Computed values

formula & symmetry & system & theory & remark & result \\
\hline
BH/Cu(111) & - & - & RPBE//rev-vdW-DF2 & the same calculation in rev-vdW-DF2 missed its lab check & formation energy ΔE$_{f}$ with respect to gaseous BH$_{3}$ and H$_{2}$ -0.01 eV \\
reaction cyclo[C(CH2)CCCHCH]* → CH2C(C)CHCHC* on Sc/Si-terminated ScSi(010) (axes c < a < b) & - & - & r2SCAN+rVV10//rev-vdW-DF2 & the same calculation in rev-vdW-DF2 missed its lab check & forward barrier E$_{a}$,fwd, referenced to the adsorbed reactant 1.11 eV \\
monoclinic InGaZnO$_{4}$ & P2/m & P$_{\mathrm{O}}$, Ga and Zn ordered in rows, charge 0, spin 1/2, on the O site with 2 Ga and 2 Zn at a mean 2.03 Å, about Cs symmetry, nucleus: In with 6 O at 2.13 to 2.24 Å, 3.44 Å from the atom with the most spin & PBEsol on HSE06 geometries & this charge is never the stable one & NQCC of ¹¹⁵In 162 MHz; spin-up minus spin-down electron count in the atom's Voronoi cell 0.002 electrons \\
a single Ru adatom at an A step (with a square microfacet), with Ag in every third site of its edge, of Ru(0001) & - & - & r2SCAN+rVV10 & this method missed its lab check on metal adatoms; the adatom is metastable, as it's lower once it enters or rearranges the surface; the slab's magnetism may be an artefact; the added element's arrangement is assumed & adsorption energy at the base of the step, with respect to an isolated atom (negative means binding) -6.378 eV \\
dissociative electron attachment to gas-phase Au(NH$_{3}$) giving Au⁻ + NH$_{3}$ & - & - & B2GP-PLYP-D3(BJ)//ωB97X-D3(BJ) & not checked against measurements & thermochemical reaction threshold ΔE(0 K) -1.62 eV \\
bond scission of adsorbed CHNH that gives HCN* and H* on nickel (111) & - & - & RPBE//rev-vdW-DF2 & - & forward barrier E$_{a}$,fwd, referenced to the adsorbed reactant 1.27 eV \\
formation of Si(OH)(CH$_{3}$)$_{3}$ and Si(OH)$_{4}$ from Si(CH$_{3}$)$_{3}$(OSi(OH)$_{3}$) and H$_{2}$O in aqueous solution & - & 1 M undissociated species in pure water, implicit solvent only & DLPNO-CCSD(T)/CBS//B3LYP-D4 plus ωB97M-V/SMD solvation & checked against only a few measurements & ΔG$_{rxn}$ at 25 °C 6.8 kJ mol⁻¹ \\
hydroxylated α-cristobalite SiO$_{2}$(101) (single silanols, 4.9 OH/nm²) & - & band of the O-H stretch of weakly hydrogen-bonded OH bonded to Si (4 modes per cell) at the reacting site before the step O-H* + MoOCl4 → O-MoOCl3* + HCl, slab model with a cell area of 1.6 nm² & PBEsol & - & d$_{avg}$ of the bonds involved in the stretching mode 0.985 Å \\
gas-phase ion-pair formation e⁻ + GeMe3(Me-amd) → GeMe2(Me-amd)⁺ + CH3⁻ + e⁻ & - & Me-amd: N,N'-dimethylacetamidinato & B2GP-PLYP-D3(BJ)//ωB97X-D3(BJ) & not checked against measurements & thermochemical reaction threshold ΔE(0 K) 7.65 eV \\
Si & - & Nb$_{\mathrm{Si}}$, charge 0, spin 1/2, about D2d symmetry, nucleus: Nb with 4 Si at 2.51 to 2.52 Å, part of the defect and with the most spin & PBEsol on HSE06 geometries & - & spin-up minus spin-down electron count in the atom's Voronoi cell 0.667 electrons \\
β-phase Si$_{3}$N$_{4}$(0001) with surface group densities of 6.0 nm⁻² (NH$_{2}$) and 6.0 nm⁻² (NH) & - & reaction N-AlCl2* + NH3 → N-AlCl(NH2)* + HCl (co-reactant's ligand exchange; following N-H* + AlCl3 → N-AlCl2* + HCl; the grafted Al is bonded to one N and two NH2 of the surface), 1.50 nm² simulation cell & rev-vdW-DF2//r2SCAN+rVV10 & r2SCAN+rVV10 missed its lab check on barriers & activation energy from an intermediate 0.80 eV; transition-state energy relative to the separated reactants 0.39 eV; E$_{a}$,rev (from an intermediate) 0.88 eV; energetic span of the reaction path, desorption included (largest rise from any state to a later one) 1.68 eV \\
Hf(NEtMe)4 adsorbed on amorphous HfO2 with 6.7 OH per nm² & - & coverage 0.42 per nm², intact & r2SCAN+rVV10 & partly dissociated, with a bond stretched by over 18%; one small patch, and a learned potential made the glass; at best metastable, as a reacted form is lower in r2SCAN+rVV10 & shortest bond from adsorbate N to surface Hf 2.37 Å; shortest bond from adsorbate Hf to surface O 2.25 Å; maximum change in Hf–N bond length upon adsorption 0.383 Å; maximum change in C–N bond length upon adsorption 0.035 Å; maximum change in C–H bond length upon adsorption -0.017 Å \\
the reaction Sc(CH3C(O)CHC(CH2)O)(acac)* → Sc(acac)* + CH3C(O)CHC(CH2)O* on Al/Sc-terminated Al3Sc(111) & - & acac: acetylacetonate & RPBE//rev-vdW-DF2 & this method puts whole depositions too far uphill & Δ$_{r}$E for separately adsorbed species 0.25 eV \\
pristine monoclinic ZrO$_{2}$(-111) & - & Cl atom (bonded to Hf) of intact adsorbed HfCl4, 0.75 nm⁻² coverage & HSE06 ΔSCF on r2SCAN+rVV10 geometries & not checked against measurements; partly dissociated, with a bond stretched by over 18% & Cl 2p3/2 binding energy shift relative to Cl bonded to Hf in gas-phase HfCl$_{4}$ -2.50 eV \\
Si(001)-(2×1)-Cl surface & - & reaction SiH4(g) + Cl* → H* + SiH3Cl(g) (exchange with a surface group; the two bonds swap partners) at a surface Ge atom next to Si, 2.36 nm² simulation cell & HSE06-D3(BJ)//r2SCAN+rVV10 & not checked against measurements & ΔE$_{ads}$ before reaction (negative if bound) -0.18 eV \\
gaseous CClI & - & name: chloroiodomethylene & B2GP-PLYP-D3(BJ)//ωB97X-D3(BJ) & not checked against measurements & electron affinity (vertical) 1.61 eV; EA_ad 1.97 eV; anion VDE 2.22 eV \\
amorphous Al$_{2}$O$_{3}$ film surface with an areal OH density of 7.2/nm² & - & reaction C3H9Si* + H2 → C3H10Si + H* at a full inhibitor layer of chlorotrimethylsilane (bound by SiMe3Cl + H* → SiC3H9* + HCl; 2.7 per nm²), 1.11 nm² periodic slab model & rev-vdW-DF2//r2SCAN+rVV10 & r2SCAN+rVV10 missed its lab check on layers' densities and losses; one patch of a glass that a learned potential made; the slab has a lower form & activation energy from the adsorbed state 2.28 eV; transition-state energy relative to the separated reactants 2.19 eV; ΔE, separated reactants → adsorbed products 1.00 eV; overall energy change of reaction from isolated reactants to isolated products 1.26 eV; desorption energy of the gaseous by-product 0.27 eV \\
InP:Si (F-43m, [Si] = 1.2×10²¹ cm⁻³, 6.25% of the P sublattice) & - & neutral dopant repeated periodically, cell clamped at the dopant-free r2SCAN+rVV10 lattice, SO coupling ignored & TASK on r2SCAN geometries & the same calculation in HSE06 missed its lab check; the mass is rough, as the band is strongly mixed & hole Drude effective mass 0.504 mₑ; unscreened plasma energy ħω_p 1.83 eV \\
adsorbed W monomer on compressively strained Mo(110) (1.5%, biaxial) & - & - & transition-state theory on PBEsol with r2SCAN+rVV10's prefactor & not checked against measurements & single-path hopping rate in the most favourable direction at 25 °C 2.2 s⁻¹; single-path hopping rate in the most favourable direction at 100 °C 530 s⁻¹; single-path hopping rate in the most favourable direction at 250 °C 280000 s⁻¹; single-path hopping rate in the most favourable direction at 400 °C 8.9e+06 s⁻¹ \\
interstitial O near the interface of amorphous SiO2 on amorphous InGaZnO4 & - & 3.0 Å into the amorphous InGaZnO4 from interface 2, bonded to 1 In + 1 O at charge +1, bonded to 3 In at charge -2 & HSE06 & one site in one model; one charge is only metastable; the glass itself may hold the carrier; includes a wider rearrangement of the stack; this method missed its lab check; includes rebonding & configuration-coordinate difference ΔQ between the 0 and -1 charge states 22.2 amu^½ Å \\
Hf-doped ZnO (P63mc, 6.25% of Zn sites substituted, 2.6×10²¹ cm⁻³) & - & neutral dopants in a periodic supercell, undoped r2SCAN lattice parameters, without SOC & LAK on r2SCAN geometries & not checked against measurements & cell volume times rms matrix element of the dopant potential between conduction states separated by 0.60 Å⁻¹ and lying 1.05 eV from the band edge 26 eV Å³ \\
Sc-doped zinc-blende AlN (27.1% of cations replaced) & - & fully relaxed, single Al$_{35}$Sc$_{13}$N$_{48}$ SQS & LDA & the same calculation in HSE06 missed its lab check & calculated energy gap (counting any defect levels) 2.87 eV \\
gaseous TaMe & - & name: methyltantalum & binary-encounter-Bethe (BEB) theory on Hartree-Fock orbitals with an ωB97M-V threshold & not checked against measurements; Hartree-Fock's electronic state may differ from DFT's & total ionisation cross section σ$_{ion}$ for 50 eV electrons 9.22 Å²; total ionisation cross section σ$_{ion}$ for 70 eV electrons 9.17 Å²; total ionisation cross section σ$_{ion}$ for 100 eV electrons 8.54 Å²; total ionisation cross section σ$_{ion}$ for 200 eV electrons 6.45 Å²; total ionisation cross section σ$_{ion}$ for 500 eV electrons 3.67 Å²; total ionisation cross section σ$_{ion}$ for 1000 eV electrons 2.20 Å² \\
vacancy-compensated Sc-doped Hf$_{0.5}$Zr$_{0.5}$O$_{2}$ in the antipolar Pbca structure, 6.25% Sc on cation sites, 1.56% V_O on O sites & - & epitaxial constraint: polar phase (111), biaxial strain +2%, orientation of lowest energy for this phase, 1 SQS, Hf$_{15}$Zr$_{15}$Sc$_{2}$O$_{63}$ & PBEsol & not checked against measurements & shortest pseudocubic lattice parameter 5.055 Å; length of the middle pseudocubic axis 5.114 Å; longest pseudocubic lattice parameter 5.262 Å \\